Within rev-vdW-DF2, cubic Ba$_{2}$SrCa (No. 216) is found to have a ΔH$_{f}$ of 0.02 eV/atom.
Within r²SCAN, RbNaMg2Sb2 (P4mm) (remark: doubtful) is found to have a reciprocal of the direction-averaged inverse hole effective mass of 0.533 m₀.
monoclinic SrCa$_{3}$Hg$_{8}$ (No. 8) was studied in GGA-PBEsol, where its bulk modulus K equals 45 GPa.
rhombohedral ZnScSe$_{2}$ (No. 166) (lattice parameters set to MgScSe$_{2}$ values) was studied in PET-OMat-S (machine-learned potential), where its lowest zone-centre optic mode frequency (negative when imaginary) equals 81.25 cm^-1.
orthorhombic Cs$_{2}$CdS$_{2}$ (No. 72) (-1.6% (010) biaxial strain) was studied in GGA-PBEsol, where its lowest zone-centre optic mode frequency (negative when imaginary) equals 39.68 cm^-1, its ε$_{∞}$ (isotropic average) equals 4.247 and its n$_{avg}$ (long-wavelength limit, mean over directions) equals 2.061.
ZrCuAg2 (I4/mmm) was studied in MS2, where its ΔH$_{f}$ equals 0.01 eV/atom.
LaScO3 (P-6m2) (on the lattice of LaYO3) was studied in PET-MAD-S 1.6 (machine-learned potential) (remark: without LO-TO splitting), where its top zone-centre optical mode equals 604 cm^-1.
tetragonal In$_{2}$Al$_{3}$PAs$_{4}$ (No. 119) was studied in r²SCAN, where its volume equals 24.4 Å3/atom.